Calculated properties

Calculations on Li2TlAlTe4 in I-4, tetragonal with r²SCAN+rVV10 yield a mean Bader charge (Li) of 0.87 e, a mean Bader charge (Tl) of 0.48 e, a mean Bader charge (Al) of 2.02 e and a mean Bader charge (Te) of -1.06 e.